Simulation summary

formula  system  theory  remark  per-cell infrared absorption intensity for light polarized normal to the surface [km/mol]
α-cristobalite SiO2(101) with a single-silanol density of 4.9 nm⁻²  band of the bend of OH bonded to Si (mixed with the Si-O stretch of OH bonded to Si; motion of the slab's own bonds; the higher in wavenumber of 2 such; one mode per cell) at the reacting site after the step Mg-O-H* + HfCl4 → Mg-O-HfCl3* + HCl (earlier: MgCp2 binds at O-H and loses Cp as CpH, then H2O replaces the grafted group's Cp with OH, releasing CpH), 1.6 nm² per periodic cell  r2SCAN+rVV10  not checked against measurements; the product may have lower forms  37